First-principles data

## hexagonal Pt₂CeB (P6₂22)
r2SCAN results
formation energy: -0.98 eV/atom

## La4IrTeS2 (P2/m)
r2SCAN+rVV10 results
formation energy: -1.80 eV/atom

## tetragonal GaMnIr₂ (P4/mmm)
r2SCAN results
formation energy: -0.48 eV/atom

## hexagonal Mo₂Cs₃Cl₉ (P6₃/mmc)
r2SCAN+U+rVV10 results
formation energy: -1.82 eV/atom

## orthorhombic GaInAuCa (Cmc2₁)
r2SCAN results
formation energy: -0.62 eV/atom

## triclinic Ti₅Pb₅O₁₄ (P1)
r2SCAN+U results
formation energy: -2.43 eV/atom

## tetragonal Zn₂Ru₂SrB (P4/mmm)
r2SCAN results
formation energy: -0.25 eV/atom

## rhombohedral Au₄Mg₂ScY (R-3m)
r2SCAN results
formation energy: -0.79 eV/atom